Simulation summary

## amorphous InGaZnO4 of low density (4.75 g/cm³), In atom (bonded to 5 O; 3.61 Å from the defect) at an O vacancy (charge 0; the missing O was bonded to 2 Ga and 1 Zn; nearest metals Ga at 2.1 Å, Ga at 2.4 Å, Zn at 2.6 Å, In at 3.6 Å and In at 3.6 Å)
LAK on r²SCAN geometries results
remark: such values missed their lab check, which had only other elements; a learned potential made the glass
quadrupole coupling C_Q of ¹¹⁵In: 275 MHz